HgCd3S4 [P-43m] was studied in r²SCAN+rVV10, where its lattice thermal conductivity along a at 300 K by the Boltzmann equation in r2SCAN equals 2.01 W/(m K), its lattice thermal conductivity along b at 300 K by the Boltzmann equation in r2SCAN equals 2.01 W/(m K), its lattice thermal conductivity along c at 300 K by the Boltzmann equation in r2SCAN equals 2.01 W/(m K), its free path beyond which half of the heat is carried at 300 K by the Boltzmann equation in r2SCAN equals 11.2 nm, its mean lattice thermal conductivity with one isotope of each element at 300 K by the Boltzmann equation in r2SCAN equals 2.04 W/(m K) and its share of the heat-carrying phonons' scattering that is by four-phonon collisions at 300 K by the Boltzmann equation in r2SCAN equals 41.5 %.